Simulation summary

DD-r2SCAN + one-dimensional multiphonon theory with HSE06 coupling gives interstitial C in alpha-Al2O3 [R-3c] (net spin 1 μB at charge +3 and 0 μB at charge +2) (remark: the same atoms are lower as another defect; the repulsion is overstated; such values missed their lab check badly, and real capture can be far faster) a direct multiphonon-emission cross section for valence-band hole capture at 300 K, q = +2 of 5e-21 cm².
DD-RSH-CAM gives interstitial W in β-Ga2O3 [C2/m] (remark: this charge state isn't settled) a distance between W and its nearest neighbor O in the +6 charge state of 1.76 Å, a distance between W and its nearest neighbor O in the +5 charge state of 1.93 Å, a distance between W and its nearest neighbor O in the +4 charge state of 1.99 Å, a distance between W and its nearest neighbor O in the +3 charge state of 1.98 Å and a distance between W and its nearest neighbor O in the +2 charge state of 1.98 Å.
HSE06 gives an O dangling bond (backed by one Si) near the interface of SiO2 on the polar faces of 4H-SiC (3.3 Å into the amorphous SiO2 from interface 1, the Si face (0001) of 4H-SiC against SiO2) (remark: one site in one model; this method missed its lab check) a 0/-1 trap level above the valence band edge of 4H-SiC of 1.09 eV.
ωB97M-V//ωB97X-D3(BJ) predicts that gaseous TiMeF3 (name: trifluoro(methyl)titanium) has a carbon 2p content of the orbital vacated by vertical electron removal of 64 %, a titanium 3d content of the orbital vacated by vertical electron removal of 21 %, a hydrogen 1s content of the orbital vacated by vertical electron removal of 4 % and a √⟨r²⟩ of the orbital emptied upon vertical ionization of 1.3 Å.
harmonic transition-state theory on r2SCAN+rVV10//rev-vdW-DF2 gives the step in which adsorbed CH3CCH2 and adsorbed O react to give adsorbed CH3CCH and adsorbed OH on Mo(110) (remark: the same calculation in rev-vdW-DF2 missed its lab check on barriers; a lower path, on which other bonds change too, may exist) a log₁₀(k_1/s⁻¹), forward step, per site with θ = 1 for each adsorbed reactant, T = 200 °C of 0.0, a log₁₀(k_1/s⁻¹), forward step, per site with θ = 1 for each adsorbed reactant, T = 300 °C of 2.3, a log₁₀(k_1/s⁻¹), forward step, per site with θ = 1 for each adsorbed reactant, T = 400 °C of 4.0 and a lg(k_rev/s⁻¹) at 300 °C, site-normalised, unit coverages of 1.5.
r²SCAN gives substitutional copper (Cu_Ga) near the interface in an amorphous Al2O3-on-InGaZnO4 stack, both layers amorphous (at a depth of 1.9 Å in amorphous InGaZnO4 from interface 1) (remark: one site in one model; the glass itself may hold the carrier; includes a wider rearrangement of the stack; its depth differs with its charge; the same calculation in HSE06 missed its lab check) a (+2/0) charge transition level above the VBM of amorphous InGaZnO4 of 0.31 eV.
HSE06-D3(BJ)//r2SCAN+rVV10 predicts that gaseous GaF(C2H5)2 (remark: only r2SCAN+rVV10 has a lab check's verdict) has a dimerisation energy per dimer, negative if bound of -1.63 eV.
B2GP-PLYP-D3(BJ)//ωB97X-D3(BJ) predicts that the gas-phase dissociative ionization e⁻ + PhPO3H2 → C6H6O2P⁺ (SMILES O=[P](O)c1ccccc1) + OH + 2 e⁻ (parent molecule: phenylphosphonic acid) (remark: not checked against measurements) has a reaction threshold energy from thermochemistry at 0 K of 11.84 eV.
DD-RSH-CAM gives Ti at the W position (Ti_W) in 2H-tungsten diselenide (remark: this method missed its lab check on levels) an E_ZPL (hole capture, initial charge -2) of 0.81 eV, a reorganization energy for hole capture by the q = -2 defect of 0.02 eV, a photoluminescence peak energy for radiative recombination of a valence-band hole with the defect in charge state -2 of 0.80 eV and a luminescence band width at 300 K for capture of a hole by the defect with charge -2 of 0.07 eV.
DD-PBE0 on HSE06 geometries predicts that antisite N on the Si sublattice (N_Si) in β-silicon nitride (charge -2, spin 1/2, about C1 symmetry, nucleus: Si with 4 N at 1.72 to 1.78 Å, 2.6 Å from the atom with the most spin) (remark: the isotropic part lacks core polarization) has an isotropic hyperfine constant a(²⁹Si) of 4.24 MHz and a ²⁹Si anisotropic hyperfine parameter b (with A∥ = a + 2b) of -0.77 MHz.
r2SCAN+rVV10//rev-vdW-DF2 predicts that the reaction TiBr4* + H* → TiBr3* + HBr* on Al-terminated Al3Ti(110) (remark: this method puts whole depositions too far uphill; may include the slab's own magnetism; the program warned about an electronic state) has a surface reaction energy ΔE, each adsorbate in its own cell of 1.64 eV.
ωB97M-V//ωB97X-D3(BJ) predicts that gaseous TiCl2(NEtMe) (name: dichloro(ethylmethylamido)titanium) has a titanium 3d content of the orbital vacated by vertical electron removal of 80 %, a titanium 4s content of the orbital vacated by vertical electron removal of 12 %, a portion of the vertically ionised orbital falling outside the shells occupied in the free atoms of 5 % and a √⟨r²⟩ of the orbital emptied upon vertical ionization of 1.2 Å.